According to DFT (r2SCAN), Sc4SbS2 [Cmcm, no. 63] (biaxially strained by -4.5% in the (001) plane) has a d_max from Sb to its first coordination shell of 2.903 angstrom and an out-of-plane strain ε⊥ for the (001) orientation of 4.593 %.

At the DFT (r2SCAN) level, Sr2BiAsO2Te3 [Cm, no. 8] shows an electron effective mass of 0.34 m₀.

According to rSCAN, VNi2Si3 [P-4m2] has a density of states within about 0.4 eV of the Fermi energy of 0.597 states/eV per atom.

According to DFT-LDA, Sc5NbRu8In2 [P2/m, no. 10] has a density of states within about 0.4 eV of the Fermi energy of 0.801 states/eV per atom.